(101) surface of α-cristobalite SiO2 with 4.9 Q³ silanols/nm², band of the symmetric Si-O stretch of O bonded to two Si (mixed with the symmetric Si-C stretch of CH3 bonded to Si; rock of CH3 bonded to Si; one mode per cell) at the reacting site after the step O-H* + SiMe2(NMe2)2 → O-SiMe2(NMe2)* + HNMe2, A_cell = 1.6 nm² by DFT (PBEsol) (remark: such values missed their lab check in r2SCAN+rVV10; the product may have lower forms; less sure, as it couples to atoms that were held) → harm. freq. 705 cm-1